1. a free-standing (001) film of 3 cation layers cut from polar orthorhombic (Pca21) ZrO2, polar axis c, with 1 × (F⁻ added on the positive face and O replaced by F on the negative face) per 27 Å² cell: HSE06 on r2SCAN+rVV10 geometries (remark: this method missed its lab check; the k-mesh can miss a band edge) bulk-referenced ionization potential of the positively polarized surface 7.45 eV, ionisation potential from the bulk valence band maximum at the negatively polarised face 8.88 eV
2. a free-standing (100) film of 6 cation layers cut from monoclinic (P21/c) HfO2, at +3% biaxial strain, bare: one-shot HSE06 on r2SCAN+rVV10 orbitals and geometries (remark: this method missed its lab check; the k-mesh can miss a band edge) average bulk-referenced IP of the two surfaces 8.66 eV
3. slab model of the orthorhombic Pca21 Hf0.5Zr0.5O2 (010) surface (free-standing, 6 cation layers), polar axis c, Hf and Zr in alternate planes, with 2 NH3 taken up on each face per 27 Å² cell: one-shot HSE06 on r2SCAN+rVV10 orbitals and geometries (remark: this method missed its lab check; sensitive to the arrangement of H; the k-mesh can miss a band edge) average bulk-referenced IP of the two surfaces 5.27 eV